## hexagonal lanthana (space group P-3m1, no. 164), oxygen monovacancy adjacent to substitutional germanium on the lanthanum site, charge 0, spin 1/2, on the O site with 4 La at a mean 2.39 Å, about Cs symmetry, nucleus: La with 7 O at 2.40 to 2.74 Å, 5.59 Å from the atom with the most spin
PBEsol on HSE06 geometries results
remark: this charge is never the stable one; the isotropic part lacks core polarization
isotropic ¹³⁹La hyperfine coupling a: 10.8 MHz
axial ¹³⁹La hyperfine coupling b (A∥ = a + 2b): 1.31 MHz

## monoclinic ZrO2 (space group P21/c), Cl on O's site next to Sc on Zr's site, charge +1, spin 1/2, on the O site with 3 Zr at a mean 2.09 Å, about C1 symmetry, nucleus: Zr with 6 O at 2.03 to 2.28 Å and 1 Cl at 2.54 Å, 4.92 Å from the atom with the most spin
DD-PBE0 on HSE06 geometries results
remark: this charge is never the stable one; the isotropic part lacks core polarization
axial ⁹¹Zr hyperfine coupling b (A∥ = a + 2b): -3.34 MHz

## alpha-aluminum oxide (space group R-3c, no. 167), substitutional silicon on the aluminum site adjacent to substitutional carbon on the oxygen site, charge 0, spin 1/2, about C1 symmetry, nucleus: O with 3 Al at 1.88 to 1.98 Å and 1 Si at 1.92 Å, 2.66 Å from the atom with the most spin
r2SCAN on HSE06 geometries results
quadrupole coupling eQVzz/h of ¹⁷O: 2.96 MHz
net spin on the atom (in its Voronoi cell): 0.025 electrons

## 4H-silicon carbide, substitutional gallium on the silicon site adjacent to substitutional boron on the silicon site, ground-state configuration in each charge state
DD-r2SCAN results
remark: the pair may not be bound; not checked against measurements
lowest principal value of the elastic dipole (positive if it expands the crystal) (charge -2, Fermi level at the valence band top): -5.3 eV
middle principal value of the elastic dipole (positive if it expands the crystal) (charge -2, Fermi level at the valence band top): -4.2 eV
highest principal value of the elastic dipole (positive if it expands the crystal) (charge -2, Fermi level at the valence band top): 3.6 eV

## HfO2 (space group Pca21), Sr on Hf's site, charge -1, spin 1/2, about C1 symmetry, nucleus: Sr with 8 O at 2.32 to 3.04 Å, part of the defect, 2.33 Å from the atom with the most spin
hybrid DFT (HSE06) results
remark: this charge is never the stable one; the electron may be partly the host's own
quadrupole coupling eQVzz/h of ⁸⁷Sr: -57.4 MHz
field-gradient asymmetry η: 0.72
net spin on the atom (in its Voronoi cell): 0.022 electrons
net s spin on the atom (in its PAW sphere): 0.007 electrons
net p spin on the atom (in its PAW sphere): 0.013 electrons
net d spin on the atom (in its PAW sphere): 0.013 electrons

## gas-phase ion-pair formation e⁻ + LaPhCl2 → LaCl2⁺ + Ph⁻ + e⁻
PBE0-D3(BJ)//ωB97X-D3(BJ) results
remark: not checked against measurements
thermochemical threshold energy at 0 K: 8.29 eV

## BaTiO3 (perovskite, 8 f.u. cell, 2 Pb in place of Ba), one SQS realization, zero-stress geometry, s.g. Cm
r2SCAN+rVV10 results
remark: not checked against measurements
mean bond length of Pb: 2.714 Å
shortest bond of Pb: 2.527 Å
effective coordination number of Pb: 9.6
largest displacement of Pb from its ideal site: 0.36 Å
mean bond length of Ba: 2.822 Å
shortest bond of Ba: 2.743 Å

## bare C54-phase TiSi2(001), surface Ti atom (bonded to 7 Si, and to Br of the adsorbate; level with the adsorbate-free surface's top heavy atom) beside adsorbed atomic Br, coverage = 0.64/nm2
r2SCAN+rVV10 results
remark: the thin slab distorts; the surface is metastable, as it has a lower form; includes a rearrangement of the slab; a bond of the surface opens
shortest bond length Ti-Si: 2.59 Å
longest bond length Ti-Si: 2.83 Å
bond length Ti-Br (to the adsorbate): 2.77 Å

## SiH2OCH(CH3)2(ads) → CH3CH(CH3)O(ads) + SiH2(ads) on mixed-terminated (Si/Ti) Ti5Si3(0001)
RPBE//rev-vdW-DF2 results
remark: not checked against measurements; the program warned about an electronic state
reaction energy (each species adsorbed separately): -0.47 eV

## parallel bilayer of CdI2-type ZnBr2 on ZrS2 sliding from AbC AbC to AbC BcA stacking, stacking sequence read from the bottom up, capital letters denote anions, lattice-matched by strain
r2SCAN+rVV10 results
remark: not checked against measurements; the shear stress is rough
peak interlayer shear stress (out of AbC AbC stacking): 294 MPa

## CH3-capped (101) facet of SiO2 in the α-cristobalite phase with 4.9 Si–CH3 bonds per nm², O atom (in O4Ru; bonded to Ru; one of 2 alike) of reacted RuO4 (turned into CH3O4Ru (with CH3 from the slab, on Si)), coverage = 0.61/nm2
PBEsol ΔSCF on r2SCAN+rVV10 geometries results
remark: not checked against measurements; other products may be lower; less sure, as electrons probably drifted into a level that the hole pulls down
core-level O 1s binding-energy shift (relative to O bonded to Ru in gaseous RuO4): -2.48 eV

## Cu (space group Fm-3m), Bi migration by the vacancy mechanism, on Cu's site, paired with a vacancy of Cu
PBEsol on r2SCAN geometries results
remark: not checked against measurements
migration barrier (in all three dimensions): 0.93 eV
top of the highest hop in which the guest moves (above the lowest guest-vacancy pair): 0.26 eV
solute-vacancy binding energy (positive if they attract): 0.65 eV

## amorphous In-Ga-Zn oxide (In:Ga:Zn = 1:2:1), Zn atom (bonded to 4 O; 3.44 Å from the defect) (the higher in coupling of 2 such) at interstitial H (charge -1; as H on metal; nearest metals Ga at 1.6 Å, In at 2.1 Å, Zn at 2.9 Å, Zn at 3.4 Å and Zn at 3.4 Å)
LAK on r2SCAN geometries results
remark: such values missed their lab check; a learned potential made the glass; usually not the lowest form at this charge; includes a lasting rearrangement of the glass
quadrupole coupling C_Q of ⁶⁷Zn: 21.3 MHz

## SiO2/4H-SiC(11-20) stack, C atom (bonded to 1 O at 1.46 Å and 3 Si at 1.82 to 1.93 Å; 2.6 Å from the defect's centre; 0.8 Å into the 4H-SiC from the interface) at N on C's site with added H (charge +2; 0.5 Å into the 4H-SiC from the interface) in a stack
PBEsol ΔSCF on HSE06 geometries results
remark: atoms' shifts narrowly missed their lab check; one small model of the interface
core-level C 1s binding-energy shift (relative to the same atom without the defect): 1.30 eV
initial-state part of the C 1s shift (relative to the same atom without the defect): 1.33 eV
final-state (screening) part of the C 1s shift (relative to the same atom without the defect): -0.03 eV

## amorphous Ga-Zn oxide (Ga:Zn = 2:1), Ga atom (neighbours O at 1.86, 1.97, 2.04 and 2.09 Å; H at 1.60 Å; nearest metal Zn at 2.91 Å; 1.6 Å from the defect) at an O vacancy holding two H (charge 0; as two H on metals; the missing O was bonded to 2 Ga and 2 Zn; nearest metals Zn at 1.7 Å, Ga at 2.0 Å, Ga at 2.2 Å, Zn at 2.4 Å and Zn at 3.5 Å)
HSE06 on r2SCAN geometries results
remark: such values missed their lab check; a learned potential made the glass
quadrupole coupling C_Q of ⁷¹Ga: -18.5 MHz
field-gradient asymmetry η: 0.76

## a 2-atom Pt cluster on β-Si3N4(10-10) with 4.5 NH2 and 4.5 NH per nm², lowest flat-lying form
r2SCAN+rVV10 results
remark: may include a change of the surface itself; a lower flat form between the capping groups may have been missed
shortest Pt-Pt distance within the cluster: 2.37 Å
shortest distance to a surface N atom: 2.26 Å
net Bader charge on the cluster: -0.24 e
net Hirshfeld spin moment on the cluster: 1.9 μB
adhesion energy against the free cluster frozen in this shape (positive if bound): 3.16 eV